SrZn₂AsSb (P3m1), (11-20) face, 6.5 Å film; DFT (r2SCAN); E_vac − E_VBM 3.96 eV
MnP-type NiSi (Pnma), (100) surface, 10.4 Å film; DFT (PBE); work function 4.83 eV; vs expt.: NiSi (Pnma): work function 4.84 eV (approximate value)
MoVS4 (Pmmn); DFT-LDA; average volume per atom 16.3 Å3/atom
CdI2-type hafnium disulfide; PBE+D3(BJ); harmonic mean of the directional hole effective masses 0.644 m0
CsCNS, (100) thin film, about 8 Å thick; RPBE+D3; calculated electronic band gap 4.00 eV
In₆Te₃Se₂S, nanosheet; LAK (remark: doubtful: it includes the strain energy of another functional's geometry); heat of formation -0.59 eV atom⁻¹
W₂GeSi₃ (Amm2); DFT (PBEsol); a 4.571 Å; b 4.572 Å; lattice constant c 7.917 Å; ρ 10.53 g cm⁻³; mean distance to the closest neighbouring atom 2.611 Å; shortest interatomic distance d_min 2.591 Å
GaVC₂ (P6₃mc), (11-20) face, 8.2 Å film; WC; calculated electronic band gap 0.38 eV
CuAu₂ (C2/c), (001) face, 11.4 Å film; DFT (PBEsol); work function 5.19 eV
BaPtSi₃ (I4mm), neutral interstitial Pt, 25-atom cell, from the pure elements; DFT (r2SCAN); defect formation enthalpy ΔH_f 0.81 eV
FePdSnPb₃ (C2); DFT (PBE) (remark: doubtful: it includes the strain energy of another functional's geometry); E_mix (ref. FePdPb₄ and FePdSn₄, both I422) 13.60 meV/atom
Ga₂AsCl (Pmn2₁); HSE06@PBE; calculated electronic band gap 1.47 eV